Simulation summary

We ran r2SCAN+D3(BJ) on WTi2S2Se4 (No. 156) (-1% biaxial strain in the (0001) plane) and found that its V/N is 21 Å³/atom.
When FeCo2Ni (No. 119) (+0.8% biaxial strain in the (001) plane) is calculated with LDA, the V/N is 10 Å³/atom.
When TiSnS2Se2 (No. 8) is calculated with r2SCAN+D3(BJ), the V/N is 23 Å³/atom.
We ran CHGNet 0.3.0 (machine-learned potential) on PdPt2Si4 (R-3m) (-1.6% biaxial strain in the (0001) plane) and found that its V/N is 16 Å³/atom.
When Y4GeBiSe2 (No. 65) is calculated with PET-OMAD-S (machine-learned potential), the V/N is 25 Å³/atom.
When C4H12F4O2Se2Sn2 (No. 2) (-1.2% uniaxial strain along [100]) is calculated with rVV10, the V/N is 12 Å³/atom.
We ran PET-OMat-S (machine-learned potential) on CsFeF6 (No. 148) and found that its V/N is 19 Å³/atom.
When Ge2Cu3ZnO6 (P4mm) is calculated with rVV10, the V/N is 14 Å³/atom.